Relaxed structures from a DFT study of the gas-phase abstraction SnCl4 + SiCl3 → SnCl3 + SiCl4

They can include metastable forms and fragments. Learned potentials proposed many of the starting structures.

The reactants' complex (7 Cl, 1 Si and 1 Sn atoms, doublet), relaxed in ωB97X-D3(BJ):
9
pbc="F F F"
Sn -1.109 -0.836 -0.941
Cl -1.671 1.373 -1.077
Cl 0.956 -1.254 -1.824
Cl -1.305 -1.645 1.185
Cl -2.615 -1.975 -2.22
Cl 0.113 1.821 2.415
Si 1.111 0.84 0.943
Cl 2.103 2.165 -0.232
Cl 2.416 -0.49 1.751
